Calculations on orthorhombic Co2Pt3 [Fmmm, #69] with HSE06 yield a calculated energy gap of 0.00 eV.

Calculations on triclinic SbPS [P1, #1] with N12-SX yield a calculated energy gap of 1.82 eV.

Calculations on the (100) surface plane of orthorhombic NbWB [Cmcm, #63] (d_slab = 9.7 Å) with HSE06 yield a calculated energy gap of 0.00 eV.

Calculations on the (100) surface plane of tetragonal InSnBi [I4mm, #107] (d_slab = 3.6 Å) with HSE06 yield a calculated energy gap of 0.00 eV.

With HSE06, we obtain for hexagonal UPtSn [P-62m, #189] a calculated energy gap of 0.00 eV.

With HSE06, we obtain for tetragonal BeCd4Se5 [I-4, #82] a calculated energy gap of 1.95 eV.

Calculations on hexagonal Ti4C2AsP [P-6m2, #187] with LDA yield a calculated energy gap of 0.00 eV.

With HSE06, we obtain for a (11-20)-oriented slab of PdNi (approximately 8 Å thick) a calculated energy gap of 0.00 eV.

With AM05, we obtain for tetragonal Zr2Nb2Ta4Si3Ge [I4mm, #107] a calculated energy gap of 0.00 eV.

With HSE06, we obtain for the (010) surface plane of monoclinic Cu2ZnSiS3Te [Cm, #8] (d_slab = 3.8 Å) a calculated energy gap of 2.70 eV.

With HSE06, we obtain for Bi2SbTe [R-3m] a calculated energy gap of 0.00 eV.

Calculations on the (10-10) surface of Zr6CO2 [P-31m] (4.9 Å film) with PBEsol yield a calculated energy gap of 0.00 eV.